DFT results

[DFT (r2SCAN)] LiYAuTl [F-43m]: formation energy = -0.59 eV atom⁻¹
[DFT (r2SCAN)] Cd₂HgSSe₂ [Cmc2₁]: formation energy = -0.59 eV atom⁻¹